Calculated properties

Q: What does PBE+D3(BJ) give for Cl$_\text{S}$ (next to 3 Zr) in MoZrS$_{4}$ (P$\bar{6}$m2, hexagonal) (-1.6% biaxial strain in the (0001) plane, 1/16 doping)?
A: The substitution energy is -0.8 eV.